First-principles data

According to transition-state theory on rev-vdW-DF2//r2SCAN+rVV10 (no better than guessing on published processes), the initial uptake of (cyclopentadienyl)tris(dimethylamido)hafnium after the inhibitor butanoic acid (100 Pa; a layer with a one-molecule gap in each cell wherever it stays) on W(110) (clean) vs. a-SiO2 (4.1 OH nm⁻²) (precursor partial pressure 10 Pa) (remark: this method missed its lab check on sticking probabilities; first steps on ideal surfaces, not a film's selectivity; one patch of a glass that a learned potential made; the slab has a lower form; this approach missed its lab check on selectivity; uptake on SiO2 is rough; uptake on W(110) is rough) has an orders of magnitude by which uptake on W(110) is faster than on SiO2 at 150 °C of -4.2, an orders of magnitude by which uptake on W(110) is faster than on SiO2 at 250 °C of -5.5 and an orders of magnitude by which uptake on W(110) is faster than on SiO2 at 350 °C of -6.1.